First-principles data

Ag2 Ge1 S2 Se2 Zn1 [Fmm2] was studied in evGW0@r2SCAN, where its calculated band-gap energy equals 1.1 eV.

Within PBEsol, Au1 Ni1 Sb4 [P4/mmm] is found to have a V/N of 23 Å^3/atom.

Experiment gives LuVO4 (I41/amd) a band gap of 3.8 eV (single crystal). scheelite-type LuVO4 [I41/a] was studied in DSH, where its calculated min. direct gap equals 5.222 eV and its median photon energy hν for optical transitions equals 9.596 eV.

Within PBEsol+SOC, Fe5 Pt3 [I4/mmm] (on the lattice of Fe5Co3) is found to have an electronic DOS in a window of about ±0.2 eV centered on the Fermi energy of 1.360 states/eV per atom, a maximum atom-resolved spin moment of 2.492 μB and a max. abs. orbital moment on a single atom of 0.080 μB.

C12H8AgN5O3 [C2] was studied in HSE06+D3, where its calculated band-gap energy equals 3.3 eV.

Within PBEsol, Ag2 Br2 Cl2 Mg1 [Cmmm] (remark: without LO-TO splitting) is found to have a highest optical phonon frequency at Γ of 286 cm^-1.

Within HSE06, K2NiF4-type strontium orthostannate [I4/mmm] (at 1.5 GPa) is found to have a conduction-band effective mass of 0.35 mₑ.

Ba1 N3 Ru1 [Cmcm] was studied in PET-OMAD-S (machine-learned potential), where its G_Hill equals 24.41 GPa, its VRH-averaged elastic modulus E equals 66.51 GPa, its energy per atom referenced to the Pmc21 structure equals -4.730 meV atom⁻¹, its Poisson's ratio (Hill) equals 0.362, its polycrystalline P-wave velocity equals 4.368 km/s and its polycrystalline transverse sound velocity equals 2.029 km/s.